Computed values

| crystal | symmetry | theory | spectral reflectance R(λ) at 450 nm [%] | spectral reflectance R(λ) at 550 nm [%] | spectral reflectance R(λ) at 633 nm [%] | spectral reflectance R(λ) at 650 nm [%] |
|---|---|---|---|---|---|---|
| Ca<sub>2</sub>Ge<sub>2</sub>In | P4/mbm | r²SCAN | 49 | 48 | 49 | 50 |
| LuSn<sub>6</sub>V<sub>6</sub> | P6/mmm | r²SCAN | 42 | 45 | 47 | 48 |
| P<sub>3</sub>Pt<sub>6</sub>Sm<sub>2</sub> | I4<sub>1</sub>/amd | r²SCAN | 40 | 48 | 50 | 50 |
| Ge<sub>4</sub>LaPd<sub>6</sub> | P-6m2 | r²SCAN | 47 | 50 | 50 | 51 |
| GaOPtSc<sub>4</sub> | Cmcm | r²SCAN | 41 | 49 | 49 | 49 |
| MnPt<sub>6</sub>Zr | P4/mmm | r²SCAN | 62 | 61 | 58 | 58 |
| Pt2GaSi2 | P63/mmc | r²SCAN | 43 | 41 | 44 | 48 |
| Bi<sub>2</sub>GaLa<sub>7</sub>N<sub>2</sub> | I4/mmm | r²SCAN+rVV10 | 38 | 35 | 41 | 43 |
| Sc4TiRh5 | P4/mmm | r²SCAN | 36 | 41 | 52 | 54 |
| AuCuO<sub>2</sub> | P6<sub>3</sub>/mmc | r²SCAN | 35 | 32 | 32 | 33 |
| Ni<sub>3</sub>Zn<sub>7</sub> | C2/m | r²SCAN | 48 | 43 | 46 | 49 |
| ordered Zr<sub>0.75</sub>Ti<sub>0.25</sub>Sb | R3 | r²SCAN | 44 | 47 | 48 | 49 |
| ordered La<sub>2</sub>BiSe<sub>0.5</sub>S<sub>0.5</sub> | Imma | r²SCAN+rVV10 | 36 | 32 | 28 | 28 |
| Fe<sub>6</sub>MgSn<sub>6</sub> | P6/mmm | r²SCAN | 52 | 52 | 52 | 52 |
| MgPt<sub>5</sub> | Cmmm | r²SCAN | 66 | 70 | 71 | 71 |
| La4AgSiN | Cmcm | r²SCAN | 43 | 45 | 49 | 51 |
| Ag5In2Sn2 | P-1 | r²SCAN | 79 | 80 | 78 | 78 |
| Ti8C2N3 | C2/m | r²SCAN | 46 | 52 | 53 | 53 |
| AsCeCuH | P-3m1 | r²SCAN | 45 | 46 | 47 | 47 |
| Y3Pt2 | P4/mbm | r²SCAN | 44 | 54 | 58 | 59 |
| Al<sub>3</sub>ZnZr<sub>3</sub> | C2/m | r²SCAN | 45 | 46 | 49 | 49 |
| AuCa<sub>2</sub>Ga<sub>3</sub>Zn<sub>4</sub> | P-4m2 | r²SCAN | 52 | 60 | 60 | 61 |
| AuCuMnZn | F-43m | r²SCAN | 31 | 58 | 74 | 75 |
| CuSb2 | P-3m1 | r²SCAN+rVV10 | 76 | 80 | 80 | 80 |
| NiPdTe<sub>2</sub> | P-1 | r²SCAN | 42 | 53 | 60 | 61 |
| NbTa<sub>5</sub> | Cmmm | r²SCAN | 44 | 37 | 52 | 58 |
| AgS | P6<sub>3</sub>/mmc | r²SCAN | 17 | 10 | 17 | 17 |
| Rh<sub>4</sub>SrY | F-43m | r²SCAN | 52 | 63 | 73 | 74 |
| Cu<sub>2</sub>HfSc<sub>3</sub> | P4mm | r²SCAN | 48 | 53 | 55 | 55 |
| AgSTe<sub>2</sub> | Cm | r²SCAN+rVV10 | 61 | 59 | 56 | 55 |
| TiTaTe4 | C2/m | r²SCAN+rVV10 | 33 | 30 | 36 | 38 |
| In<sub>3</sub>Pt<sub>2</sub>Sr<sub>3</sub> | C2/m | r²SCAN | 48 | 59 | 61 | 63 |